First-principles data

compound, space group, case, functional, surface energy [J/m2]
(11-23)-oriented ZrAlLaSrO6 surface, "R3, No. 146", -, r2SCAN meta-GGA, 1.3
(0001)-oriented W17TiS36 surface, "P-6m2, No. 187", -, r2SCAN+rVV10, 0.2
(110)-oriented PtNiMg2 surface, "Fm-3m, No. 225", -, r2SCAN meta-GGA, 1.4
Ta3NbW2Re4, I4/mmm, (107) surface, r2SCAN meta-GGA, 3.6
Tc3Sb3As4, Im-3m, (321) surface, r2SCAN+rVV10, 1.1
cubic PbZrO3, Pm-3m, (100) surface, r2SCAN meta-GGA, 0.7
(110)-oriented tetragonal strontium hafnate surface, -, -, r2SCAN meta-GGA, 1.3
Bi4O7, P-1, (110) surface, r2SCAN meta-GGA, 0.5